Ba2VSe4 (P21/m), (010) surface, ending in Se over Ba2VSe2 by r2SCAN+rVV10 → outward relaxation of surface Se atoms relative to the slab center -0.03 angstrom
In2S3 (R-3c), (10-11) surface, ending in S over In by r2SCAN → outward relaxation of surface S atoms relative to the slab center 0.14 angstrom
BiPd2O4(0 0 1) (P-1), terminated by a half-occupied layer of Pd over BiO by r2SCAN → outward relaxation of surface Pd atoms relative to the slab center -0.06 angstrom
Mg2RhPt (Fm-3m), (110) surface, ending in Mg2RhPt over Mg2RhPt by r2SCAN → outward relaxation of surface Mg atoms relative to the slab center 0.11 angstrom, outward relaxation of surface Rh atoms relative to the slab center -0.13 angstrom, outward relaxation of surface Pt atoms relative to the slab center -0.15 angstrom